Calculated properties

1. Ba2TiHfO6 [Fm-3m]: DFT-PBEsol average volume per atom 13 Å^3/atom
2. Ti4CN3 [Pmmm]: DFT (LDA) cell length a 2.972 Å, b-axis lattice constant 4.186 Å, c-axis lattice parameter 5.947 Å, theoretical density 5.510 g/cm3, mean NN distance 2.093 Å, d_min(C–first shell) 2.093 Å
3. In5P2As3 [Imm2], -1% biaxial strain in the (010) plane: DFT-PBE lowest optical-branch frequency at the BZ center (negative for an imaginary mode) 45.11 cm⁻¹
4. ZrHfN2 [P4/mmm]: DFT-r2SCAN DOS within ~0.2 eV of EF 0.297 states/eV per atom, average vF 10.58 10⁵ m/s